Task: estimate the mBEEF result for SrMgAg5 (I-4m2) (+1.5% uniaxial strain along [001]).
Answer: DOS near EF (about ±0.2 eV) 0.369 states/eV per atom